With r²SCAN, we obtain for a neutral H interstitial defect in rhombohedral hafnium tantalum carbide (HfTaC2) in No. 166 (28-atom cell, from the pure elements) an energy of formation of 1.7 eV.

With PBE, we obtain for a neutral N vacancy (site 3 of 3) in AlB5N6 in P31m (36-atom cell) a mean radial displacement of the defect's first coordination shell (positive outward) of 0.149 Å and a maximum host-atom displacement of 0.508 Å.

With PBE+D3(BJ), we obtain for an atomically thin sheet of orthorhombic cerium telluride (CeTe3) in No. 63 (1 layer) (remark: doubtful) an electronic DOS in a window of about ±0.2 eV centered on the Fermi energy of 1.603 states/eV per atom and a DOS spin polarization near E_F of 82.24 %.

Calculations on monoclinic ordered K2NaAlAs1.5P0.5 in No. 8 with PBEsol (remark: doubtful: it includes the strain energy of another functional's geometry) yield a ΔE_mix vs. Ibam K2NaAlAs2 and Ibam K2NaAlP2 of 0.941 meV atom⁻¹.